First-principles data

Q: What does r²SCAN give for Rh3PdBi8 [C2/m, #12]?
A: The mean bond length at the Pd site for 8-fold coordination is 2.931 angstrom and the mean bond length at the Rh site for 8-fold coordination is 2.901 angstrom.

Q: What does PET-OMat-S (machine-learned potential) give for Ru4MoTi3 [P4/mmm, #123]?
A: The ΔEf is -0.50 eV atom⁻¹.

Task: estimate the HSE result for LaYMo2N6 [Pm] (+2.4% uniaxial strain along [001], other dimensions held).
Answer: calculated minimum direct band gap 2.171 eV

Task: estimate the PET-OMAD-S (machine-learned potential) result for theta-Al2O3 [C2/m] (at 4.5 GPa).
Answer: lattice thermal conductivity at 300 K, averaged over x, y and z 40.02 W/(m·K) and isotropic average of the lattice thermal conductivity tensor at 300 K in the absence of isotopic disorder 40.10 W/(m·K)
As measured, Al2O3 (R-3c) at ambient pressure has a thermal conductivity of 29 W/(m K) (density 3800 kg/m3).

Q: What does HISS give for Rh5Ti [Cmmm, #65] (at 15 GPa)?
A: The lowest q = 0 optical phonon frequency ν_opt (minus sign if imaginary) is 153.8 1/cm.

Task: estimate the HSE result for Ti2Ge [P4/nmm, #129].
Answer: lowest q = 0 optical phonon frequency ν_opt (minus sign if imaginary) 126.7 1/cm

Task: estimate the SG4 result for Sr2ThCu2S5 [C2/m].
Answer: hole effective mass (harmonic mean over directions) 0.645 m_e, Hill shear modulus 29.54 GPa, Young's modulus E in the Hill approximation 75.10 GPa, Poisson's ratio (Voigt–Reuss–Hill average) 0.271 and longitudinal acoustic velocity (polycrystalline average) 4.177 km/s

Q: What does GGA-PBEsol give for BiMg2CaAs [P3m1, #156] (remark: doubtful)?
A: The total (electronic + ionic) dielectric constant is 18.6.

Q: What does MACE-MPA-0 (machine-learned potential) give for Sr2CaTe3 [P-3m1]?
A: The lowest q = 0 optical phonon frequency ν_opt (minus sign if imaginary) is 61.36 1/cm.

Q: What does r²SCAN give for Ga3InPAs3 [P3m1, #156]?
A: The lowest q = 0 optical phonon frequency ν_opt (minus sign if imaginary) is 43.82 1/cm.

Task: estimate the GGA-PBEsol result for ordered TaSi0.5Ge0.5 [P2/m, #10].
Answer: atomic volume 15.9 Å3/atom

Task: estimate the r²SCAN result for Pd2YSi2 [I4/mmm, #139].
Answer: density of states N(E) averaged over approximately EF ± 0.2 eV 0.458 states/eV per atom